Crystal & Space group & System & Theory & Remark & Result \\
\hline
BaAl4O7 & C2/c & - & PBEsol & - & electron effective mass 0.41 m₀ \\
SrCa3Hf4Sb8 & R-3m & - & PET-MAD-S 1.6 (machine-learned potential) & - & volume 28 Å3/atom \\
Hf2ZrO & Cc & - & HSE06 & - & volume 17 Å3/atom \\
Cr2InC & P6_3/mmc & - & PBEsol & - & enthalpy of formation 0.0 eV per atom \\
WRuCoAl & Pmmm & - & PBEsol & - & enthalpy of formation -0.2 eV per atom \\
Rb2SeCl4Br2 & I4/mmm & - & PET-OMat-S+D3(BJ) (machine-learned potential) & - & lowest Γ-point phonon frequency excluding acoustic modes (imaginary reported as negative) 20.91 cm⁻¹ \\
MoCo3Si2 & P4/mmm & - & r2SCAN & - & S-wave velocity of the polycrystalline material 3.795 km/s; elastic-constant Debye temperature T_D 564.2 K \\
Mg8SSe7 & P3m1 & (0001)-plane biaxial strain: -4.5% & vdW-DF-C09 & - & hole effective mass m_h* harmonically averaged over directions 0.654 m₀ \\
Sr4Se3 & R-3m & - & optB86b-vdW & - & density of electronic states g(E) within roughly 0.2 eV on either side of the Fermi level 0.278 states/eV per atom \\
Ge & Pm-3n & - & r2SCAN & - & calculated energy band gap 0.0 eV \\
Te4As3PO2 & Cm & - & rVV10 & - & volume 26 Å3/atom \\
Zn2HgSe2Te & Cm & - & Stillinger-Weber (force field) & without LO-TO splitting & maximum zone-center phonon frequency (no LO-TO splitting) 318 cm⁻¹ \\
NbAl2Co & I4/mmm & ferromagnetic (110) planes stacked antiferromagnetically & r2SCAN & doubtful: it includes the strain energy of another functional's geometry & ΔE vs. the FM-initialized calculation -86.60 meV per Co atom \\
In3GaTe4 & Pmmm & - & PET-OMAD-S (machine-learned potential) & without LO-TO splitting & maximum zone-center phonon frequency (no LO-TO splitting) 124 cm⁻¹ \\
AlB2N2As & Fmm2 & - & HSE06 & - & electron effective mass 0.33 m₀ \\
TaMoN & P4/nmm & uniaxial strain ε = +1% along [001] & r2SCAN & - & R(589 nm) 50.28 %; 589 nm refractive index 3.656; k at 589 nm 2.781; 193 nm refractive index 1.526; k at 193 nm 2.714 \\
Ca3NiO4 & R-3c & - & MACE-MPA-0 (machine-learned potential) & - & volume 13 Å3/atom \\
CsBiF4 & C2 & - & LDA & doubtful & hole effective mass m_h* harmonically averaged over directions 1.721 m₀ \\
Cu4Hg2SiGeS8 & Amm2 & - & LAK & - & electron effective mass 0.17 m₀ \\
BAl6P2As5 & Imm2 & - & PBEsol & - & volume 21 Å3/atom \\
Ba5SrLa2Sn8 & I4/mmm & - & HSE12 & - & density of electronic states g(E) within roughly 0.4 eV on either side of the Fermi level 0.408 states/eV per atom \\
Nb2PtAl3 & R-3m & - & MACE-MPA-0 (machine-learned potential) & - & Hill-averaged shear modulus G_H 86.07 GPa; E_Hill 217.3 GPa; elastic stiffness constant C11 269.1 GPa; elastic stiffness constant C12 101.5 GPa; elastic stiffness constant C13 88.76 GPa; elastic stiffness constant C33 277.0 GPa \\
GdSn & Pm-3m & - & r2SCAN & - & enthalpy of formation -0.6 eV per atom \\
Ca2Ga2O5 & Ima2 & -1.2% uniaxial strain along [010] & HSE06 & - & calculated minimum direct energy gap 4.039 eV; median energy of optical transitions 10.95 eV \\
KSnTa2O6 & Fm-3m & - & r2SCAN & - & bulk modulus B 209 GPa \\
Ge2Pb7C3 & Cm & - & r2SCAN & - & mass density 9.161 g cm⁻³; ⟨d_NN⟩ 2.370 Å; a 20.50 Å; unit-cell parameter b 3.483 Å; c lattice constant 9.137 Å; angle β between the conventional lattice vectors a and c 114.9 deg \\
Sc5GaTe4 & I4/m & at 1 gigapascals & PET-OMat-S (machine-learned potential) & - & volume 25 Å3/atom \\
Co3Ni8 & C2/m & - & PBEsol & - & a 7.786 Å; unit-cell parameter b 3.451 Å; c lattice constant 8.794 Å; mass density 9.397 g cm⁻³; ⟨d_NN⟩ 2.433 Å; angle β between the conventional lattice vectors a and c 104.8 deg \\
Ag2HgSnTe4 & Pmm2 & - & SevenNet-0 (machine-learned potential) & - & energy per atom referenced to the I-42m atomic arrangement 13.13 meV per atom \\
Ru2NiSn3 & Cmmm & in the Fe2NiSn3 lattice & PET-OMat-S (machine-learned potential) & - & Hill-averaged shear modulus G_H 58.77 GPa; E_Hill 159.0 GPa; Hill-averaged Poisson ratio 0.352; polycrystalline longitudinal sound velocity 5.176 km/s; S-wave velocity of the polycrystalline material 2.471 km/s; elastic-constant Debye temperature T_D 317.3 K \\
langasite-type Ca3Al3Si2TaO14 & - & - & PBEsol & - & bulk modulus B 110 GPa \\
InGa2 & I4/mmm & - & MACE-MPA-0 (machine-learned potential) & doubtful: it relaxed to a cell whose proportions differ from the given one's by over 8% & enthalpy of formation 0.0 eV per atom \\